DFT results

Calculations on the gas-phase dissociative electron attachment e⁻ + SiF2ClBr → SiFClBr + F⁻ with B2GP-PLYP-D3(BJ)//ωB97X-D3(BJ) (remark: not checked against measurements) yield a thermodynamic threshold (T = 0 K) of 3.26 eV.